Simulation summary

YNi$_{2}$TaO$_{6}$ in No. 146 by HSE -> elastic Debye temperature θ$_{D}$ 480.3 K
ordered BiIn$_{0.5}$Ga$_{0.5}$CO in No. 156 by GGA-PBEsol -> elastic Debye temperature θ$_{D}$ 322.2 K
HfTi2GeO8 in Cmmm by r²SCAN -> elastic Debye temperature θ$_{D}$ 671.0 K
La$_{3}$Pd$_{4}$Cu$_{4}$ in No. 71 by r²SCAN -> elastic Debye temperature θ$_{D}$ 215.6 K